Computed values

Q: What does optB88-vdW//r2SCAN+rVV10 give for the reaction Ru(EtCp)(dmpd) → Ru(EtCp)* + dmpd* (Ru(EtCp)(dmpd) = (2,4-dimethylpentadienyl)(ethylcyclopentadienyl)ruthenium) at a full inhibitor layer of acetic acid (bound by AcOH → C2H3O2* + ½ H2; 5.6 per nm²), less one molecule per cell, on pristine TiN(100) (1.78 nm² cell) (remark: not checked against measurements; from a constrained structure, not a true saddle)?
A: The ΔE‡ relative to the separated reactants is 1.76 eV, the surface reaction barrier starting from the adsorbed state is 3.21 eV and the TS energy on the inhibited surface relative to that on the uninhibited surface, each at its best site is 1.77 eV.

Task: estimate the LAK on r2SCAN geometries result for an O atom (bonded to 2 Ga and 1 Zn; 3.87 Å from the defect) at interstitial H (charge -1; as H on metal; nearest metals Zn at 1.7 Å, Zn at 1.7 Å, Ga at 2.8 Å, Zn at 3.4 Å and Ga at 3.5 Å) in amorphous InGaZnO4 (remark: such values missed their lab check; a learned potential made the glass; usually not the lowest form at this charge; includes a lasting rearrangement of the glass).
Answer: ¹⁷O quadrupolar coupling constant C_Q 4.91 MHz

Task: estimate the ωB97X-D3(BJ) result for the transition state of the gas-phase reaction CoCp(CO) + C6H5OH → CoH(OC6H5)Cp(CO) (singlet path; second reactant: a molecular model of a phenolic hydroxyl; surface modeled: an oxidised carbon mask, or a resist).
Answer: length of the breaking H–O bond 1.39 Å, Mayer bond index of the breaking H···O bond 0.27, Co···H separation in the nascent bond 1.48 Å, Co–H Mayer bond order (forming bond) 0.60, Co···O separation in the nascent bond 1.93 Å and Co–O Mayer bond order (forming bond) 0.57

Q: What does r²SCAN give for BaAu2Sn2 (P4/nmm) (r2SCAN structure)?
A: The ballistic conductance per unit area across the (001) plane is 0.283 ×10¹⁵ S/m², the ballistic conductance per unit area across the (100) plane is 0.540 ×10¹⁵ S/m², the ballistic conductance per unit area across the (110) plane is 0.524 ×10¹⁵ S/m², the ballistic conductance per unit area across the (101) plane is 0.520 ×10¹⁵ S/m² and the ballistic conductance per unit area across the (111) plane is 0.512 ×10¹⁵ S/m².

Q: What does RPBE give for Pd on Ni's site in B2 NiAl (Pm-3m) (remark: not checked against measurements)?
A: The V<sub>rel</sub> is 5.4 Å^3, the slope of the defect formation energy versus biaxial strain in the (001) plane (tensile positive) is -35 meV/% and the strain derivative of the defect formation energy under uniaxial tension along [100] is -10 meV/%.

Q: What does LC-ωPBE-D3(BJ)/SMD//B3LYP-D4 with no outer waters give for the aqueous conversion of [BiCl(OH)(H2O)4]⁺ (pentagonal pyramidal, singlet) to [BiCl(OH)(H2O)2]⁺ (seesaw, singlet) (balanced by liquid water) (remark: not checked against measurements)?
A: The standard Gibbs energy change (ΔG°, 25 °C) is -12.0 kJ mol⁻¹.

Q: What does r²SCAN give for H trapped at a vacancy of Mo in Mo3Al (Pm-3n) (H next to 3 Mo and 1 Al) (remark: not checked against measurements)?
A: The binding energy E<sub>b</sub> between the vacancy and the H interstitial (zero-point vibrations omitted, positive if binding is favourable) is 0.86 eV and the E<sub>b</sub> of interstitial H to the vacancy (with ZPE, E<sub>b</sub> > 0 for attraction) is 0.88 eV.

Task: estimate the r2SCAN-D4/SMD//B3LYP-D4 result for Si–N bond rupture upon H<sub>2</sub>SO<sub>4</sub> attack on the silicon nitride model compound Si(OH)<sub>3</sub>-NHSiH<sub>3</sub> in aqueous media (3 further explicit waters, etchant at 1 mol/L, its parts already together, associative path) (remark: this method missed its lab check; the change with temperature is unreliable; ωB97M-V's Si-N barriers are far below those from measured etch rates).
Answer: log10 of the Eyring rate constant per bond (s⁻¹) at 80 °C and 1 M preassociated etchant 7.3 and log10 of the Eyring rate constant per bond (s⁻¹) at 160 °C and 1 M preassociated etchant 6.3

Q: What does ωB97M-V//ωB97X-D3(BJ) give for the gas-phase dissociation TiF2(NMe2)⁻ → TiF(NMe2)⁻ + F (remark: not checked against measurements; a ground state's spin is unsure)?
A: The reaction energy for dissociation at 0 K is 6.40 eV.

Task: estimate the B2GP-PLYP-D3(BJ)//ωB97X-D3(BJ) result for the gas-phase dissociative electron attachment e⁻ + BCl2(SMe) → BCl2 + SMe⁻ (remark: not checked against measurements).
Answer: thermochemical threshold at 0 K 2.66 eV

Q: What does r²SCAN give for the Σ3 asymmetric tilt grain boundary in face-centred cubic gold that joins an (11-1) plane to an (-1-15) plane about the [1-10] tilt axis (remark: this method missed its lab check; a lower structure may exist)?
A: The E<sub>GB</sub> is 0.299 J m-2 and the interfacial excess volume per unit area is 0.28 Å.

Q: What does harmonic transition-state theory on r2SCAN+rVV10//rev-vdW-DF2 give for the reaction Ru(Cp)* → Ru(cyclo[CCHCHCHCH])* + H* on Ru(0001) precovered with 3.9 N per nm² (1.02 nm² cell) (remark: the same calculation in rev-vdW-DF2 missed its lab check on clean surfaces' barriers; the layer rearranges into a higher form than its reference, and a lower one may exist; the search may have missed a lower arrangement of the layer)?
A: The log10 k<sub>fwd</sub> (s⁻¹) at 200 °C is 1.3, the log10 k<sub>fwd</sub> (s⁻¹) at 300 °C is 3.2, the log10 k<sub>fwd</sub> (s⁻¹) at 400 °C is 4.6 and the 300 °C reverse rate constant per site at unit coverages, log10(k/s⁻¹) is 8.9.

Task: estimate the HSE06 on r2SCAN geometries result for 4H-SiC:P (P63mc, 1.56% of C sites, [P] = 7.6×10²⁰ cm⁻³) (periodic array of neutral dopants, site beside 4 Si (hexagonal), at the undoped r2SCAN lattice, site symmetry 3m, no spin-orbit coupling) (remark: not checked against measurements; another form is close in energy, and other methods may prefer it).
Answer: shift of the lowest split CBM level upon doping -0.250 eV, spectral weight of the lowest CBM-derived level 28 %, energy shift on doping of the second-lowest component of the split conduction band minimum -0.035 eV and spectral weight of the second-lowest sublevel of the split CBM 72 %

Q: What does r²SCAN give for K on Ga's site in wurtzite GaN (P63mc) (net spin 1 μB at charge +1 and 2 μB at charge 0) (remark: the spin is unsure; may be a broken-symmetry spin state; such values missed their lab check)?
A: The emission FWHM at 0 K for electron capture in charge state +1 is 0.28 eV.

Q: What does DFT-LDA give for wurtzite GaN with Gd on 16.7% of the cation sites ((0001) film at +1% biaxial strain, one quasi-random Ga40Gd8N48 cell, uniform polarization reversal through the layered hexagonal structure)?
A: The half the switched polarization along c is 118.3 μC cm⁻².

Q: What does r²SCAN give for the V_Ru–C complex in ruthenium silicide RuSi (Pm-3m) (C next to 2 Si and 3 Ru, including the vacancy's formation, C taken from CH4 with release of H2, removed Ru referred to the pure element) (remark: not checked against measurements)?
A: The solution energy E<sub>sol</sub> excluding zero-point energy is 5.84 eV and the ZPE-corrected solution energy is 5.30 eV.

Task: estimate the HSE result for oxygen vacancy near the a-Al<sub>2</sub>O<sub>3</sub>/a-InGaZn<sub>4</sub>O<sub>7</sub> interface (0.4 Å into the amorphous Al2O3 from interface 2, at a site bonded to 2 Al + 1 In) (remark: one site in one model; one charge is only metastable; a nearby site is lower; a lower state of another sort isn't counted; includes a wider rearrangement of the stack; not converged with the cell's size; an unsure charge correction; a lower structure may be missing; this method missed its lab check; includes rebonding).
Answer: vertical transition level relative to the a-InGaZn<sub>4</sub>O<sub>7</sub> valence band maximum, q = +1 → +2 1.17 eV, energy gained by relaxing the defect in charge state +2 from the geometry of charge state +1 2.75 eV and 1D configuration coordinate offset ΔQ, charge states +2/+1 25.4 amu^½ Å

Task: estimate the LAK on r2SCAN geometries result for an O atom (bonded to 2 In and 1 Ga; 2.40 Å from the defect) at interstitial H (charge +1; as a hydroxyl; nearest metals Ga at 2.5 Å, In at 2.7 Å, In at 3.0 Å, In at 3.3 Å and Zn at 3.5 Å) in amorphous In-Ga-Zn oxide (In:Ga:Zn = 2:1:1) (remark: such values missed their lab check; a learned potential made the glass).
Answer: ¹⁷O quadrupolar coupling constant C_Q 4.42 MHz

Q: What does r2SCAN+SOC + Boltzmann transport with a constant mean free path give for intermetallic ScPd<sub>2</sub>Ga (Fm-3m) (r2SCAN structure) (remark: the same calculation in r2SCAN missed its lab check; the lattice has imaginary phonons at 295 K in one or more functionals)?
A: The apparent Hall density at T = 295 K based on the magnitude of the average R<sub>H</sub> is 6.23 ×10²² cm⁻³ and the Hall mobility per nm of mean free path at 295 K is 1.04 cm²/Vs.

Q: What does RPBE//r2SCAN+rVV10 give for initially unpassivated aluminum (110) surface with iodine adsorbed to an areal density of 6.7 atoms/nm² (0.90 nm² cell) (remark: r2SCAN+rVV10 missed its lab check on level shifts)?
A: The Φ is 4.62 eV and the Δφ vs. the unmodified surface is 0.59 eV.

Q: What does RPBE//rev-vdW-DF2 give for CH<sub>2</sub>NCH<sub>2</sub>* → CH<sub>2</sub>NCH* + H* on the Mo/N-terminated β-Mo<sub>2</sub>N(001) surface (remark: not checked against measurements; the program warned about an electronic state)?
A: The ΔE<sub>rxn</sub> (species adsorbed separately) is -0.10 eV.

Task: estimate the CCSD(T)//ωB97X-D3(BJ) result for the gas-phase dissociative electron attachment e⁻ + ZrMeF2 → ZrMeF + F⁻ (remark: not checked against measurements; a ground state's spin is unsure).
Answer: thermochemical threshold at 0 K 3.69 eV

Task: estimate the transition-state theory on ωB97M-V//r2SCAN+rVV10 result for the reaction O-H* + HfI4 → O-HfI3* + HI at a full inhibitor layer of bis(dimethylamino)dimethylsilane (bound by SiMe2(NMe2)2 + H* → SiC4H12N* + C2H7N; 1.7 per nm²), less one molecule per cell, on OH-terminated amorphous HfO<sub>2</sub> (6.7 OH nm⁻²) (1.19 nm² cell, gas at 10 Pa) (remark: not checked against measurements; one patch of a glass that a learned potential made; other bonds change too; with estimated vibrations).
Answer: Arrhenius desorption energy E<sub>des</sub> of the gaseous product, T = 250 °C 0.46 eV and base-10 logarithm of the product desorption rate constant in s⁻¹ at 250 °C 11.1

Task: estimate the HSE result for a W interstitial (W<sub>i</sub>) in gallium antimonide GaSb (remark: a lower state may be missing; a further charge may be stable; this method missed its lab check).
Answer: lowest stable charge state 0.00 e

Task: estimate the HSE06 ΔSCF on r2SCAN+rVV10 geometries result for an N atom (in C6H18HfN3OZn; bonded to 2 C, Zn and Hf) of the adsorbed product of the step Zn-O-H* + Hf(NMe2)4 → Zn-O-Hf(NMe2)3* + HNMe2 (earlier: ZnMe2 binds at O-H and loses Me as CH4, then H2O replaces the grafted group's Me with OH, releasing CH4) on OH-terminated α-cristobalite SiO<sub>2</sub>(101) bearing 4.9 single Si–OH groups per square nanometer (coverage 0.61 per nm²) (remark: not checked against measurements; the product may have lower forms).
Answer: N 1s binding energy minus that of N bonded to 2 C and one Hf in Hf(NMe2)4 gas 1.40 eV

Task: estimate the r2SCAN ΔSCF on r2SCAN+rVV10 geometries result for a surface O atom (bonded to H and Zn; accepting an H bond from O; 0.2 Å above the adsorbate-free surface's top heavy atom) beside the adsorbed product of the step O-H* + ZrCl4 → O-ZrCl3* + HCl on ZnO(0001) (wurtzite, hydroxylated, 5.6 bridging OH/nm²) (coverage 0.92 per nm²) (remark: its lab check passed, but had no case like this; the slab has an unscreened polarization field; the product may have lower forms).
Answer: O 1s core-level shift from the substrate line (final-state part only) 1.09 eV

Task: estimate the r2SCAN+rVV10 result for wz-Al<sub>0.67</sub>Sc<sub>0.33</sub>N with a cation-site Y concentration of 8.33% ((0001) film at -2% biaxial strain, one quasi-random Al28Sc16Y4N48 cell).
Answer: V/N<sub>cation</sub> 23.69 Å^3, axial ratio 1.579, average internal structural parameter u 0.3886 and σ<sub>in</sub>-plane, mean (+ tensile, − compressive) -5.4 GPa

Task: estimate the HSE06-D3(BJ)//r2SCAN+rVV10 result for the reaction SiHCl* → Si* + HCl(g) (elimination from an adsorbed fragment; the group's Cl leaves with one of its own H atoms) bridging the two atoms of one dimer (Si and Si) on otherwise bare Si(001)-(2×1) (2.36 nm² cell) (remark: not checked against measurements; its electronic state is in doubt; the path was followed in a higher electronic state; the products lie above the transition state; the saddle covers only part of the step).
Answer: forward activation energy 0.91 eV

Task: estimate the r2SCAN+rVV10//rev-vdW-DF2 result for the dissociation of HCN* into CH* and N* on the Si-terminated (112) surface of tetragonal MoSi<sub>2</sub> precovered with 16.9 Si/nm² (1.24 nm² cell) (remark: the same calculation in rev-vdW-DF2 missed its lab check on clean surfaces' barriers; the layer has a lower arrangement that the search missed; the barrier may be too high, as the path starts above the reactants' lowest state; the surface itself rearranges; counts from the reactant's rearranged layer; the top may be too high, as its layer is in a higher form than the reactant's).
Answer: transition-state energy relative to the gas-phase reactant -0.74 eV and change in transition-state energy from the clean surface, with both energies relative to the gas -0.04 eV

Task: estimate the r²SCAN result for an O atom (neighbours Ga at 1.84 Å (which has 4 O), Zn at 1.92 Å (2 O), Zn at 2.08 Å (5 O), Zn at 2.18 Å (4 O); 3.16 Å from the defect) at an O vacancy holding two H (charge 0; as two H on metals; the missing O was bonded to 1 In and 2 Zn; nearest metals Zn at 2.2 Å, In at 2.2 Å, Zn at 2.4 Å, In at 2.9 Å and Zn at 3.2 Å) in amorphous phase of In-Ga-Zn-O with 2:1:3 cation stoichiometry (remark: not checked against measurements; a learned potential made the glass; with the core hole its sign may differ).
Answer: initial-state O 1s core-level binding energy shift relative to the O average in the defect-free film 0.34 eV and O 1s binding energy shift in the initial-state approximation, relative to the same atom without the defect 0.45 eV

Q: What does ωB97M-V/SMD//B3LYP-D4 with 12 explicit outer waters give for [SiO(C<sub>2</sub>H<sub>2</sub>O<sub>3</sub>)(OH)<sub>2</sub>]²⁻ dissolved in water (tetrahedral, singlet, ligand bound by 1 alcohol O; ligand, in any protonation state: glycolate)?
A: The summed IAO partial charge of the outer waters is -0.58 e.

Task: estimate the r2SCAN+rVV10 result for an unsupported 6-cation-layer ZrO<sub>2</sub> (100) slab cleaved from the tetragonal P42/nmc phase (indexed on a 3.6 × 3.6 × 5.2 Å cell, bare) (remark: not checked against measurements; the film left that phase as it relaxed, and what it became depends on the search).
Answer: average Bader charge per cation in cation layer 1 from each surface, both sides averaged 2.62 e, average Bader charge per cation in cation layer 2 from each surface, both sides averaged 2.64 e and average Bader charge per cation in cation layer 3 from each surface, both sides averaged 2.66 e